DFT results

Calculations on the intrinsic stacking fault on (111) in a random zinc-blende In0.25Ga0.75P alloy (without segregation) with PBEsol on r²SCAN geometries (remark: the same calculation in r2SCAN missed its lab check) yield a fault energy of 28.1 mJ/m².
With r²SCAN-D4//ωB97X-D3(BJ), we obtain for the gas-phase dissociative electron attachment e⁻ + SnMeI → SnI + CH3⁻ (remark: not checked against measurements) a thermochemical threshold energy at 0 K of 2.22 eV.
Calculations on initially bare InP(110), after adsorbing 0.7 HCl per nm² (1.47 nm² cell) with HSE06//r²SCAN+rVV10 (remark: r2SCAN+rVV10 missed its lab check on level shifts) yield a highest occupied level of the slab's upper half (relative to vacuum) of -5.92 eV and a lowest unoccupied level of the slab's upper half (relative to vacuum) of -4.08 eV.
With r2SCAN, we obtain for CsCl-type MgAu (remark: not checked against measurements) an electron-phonon coupling constant λ of 0.393, a transport electron-phonon coupling constant λ_tr of 0.430 and a logarithmic average phonon energy ω_log of 8.11 meV.
With r²SCAN with HSE06 band edges, we obtain for a $\mathrm{Si_{i}}$ center in zinc-blende CdS [F$\bar{4}$3m] (remark: a lower state may be missing; the guest may have taken a host atom's site) a transition level above valence band (+2/0) of 1.81 eV and a transition level below conduction band (+2/0) of 0.29 eV.
Calculations on Ir(CH$_2$CHCH$_2$)(CO)$_3$* + H* → Ir(CO)$_3$* + CH$_3$CHCH$_2$* on Ir(111) with rev-vdW-DF2 (remark: the saddle is only one stage's, and another may be higher; a lower path, on which other bonds change too, may exist; the barrier may be far too high, as the path may not begin at the reactant's lowest pose; DFT didn't follow the whole path) yield a Ir-C distance in the transition state (breaking bond) of 3.23 Å, a C-H distance in the transition state (forming bond) of 1.11 Å, a magnitude of the transition state's imaginary frequency (rigid slab) of 49 cm-1, a net Bader charge on the adsorbate in the transition state of -0.35 e and a zero-point correction to the forward barrier of 0.01 eV.
With r2SCAN, we obtain for an O atom (bonded to 2 In, 1 Ga and 1 Zn; 3.65 Å from the defect) at interstitial H (charge +1; as a hydroxyl; nearest metals Zn at 2.5 Å, In at 2.6 Å, Ga at 2.9 Å, Zn at 2.9 Å and Zn at 3.1 Å) in a-InGaZnO$_4$ obtained at a quenching rate of 3 K ps⁻¹ (remark: such values missed their lab check; a learned potential made the glass; includes a lasting rearrangement of the glass) a quadrupole coupling C_Q of ¹⁷O of -2.73 MHz and a field-gradient asymmetry η of 0.41.
With optB88-vdW//rev-vdW-DF2, we obtain for the reaction H2* + Cl* → HCl* + H* on Mo/N-terminated β-Mo2N(001) (remark: not checked against measurements) a reaction energy (each species adsorbed separately) of 1.70 eV.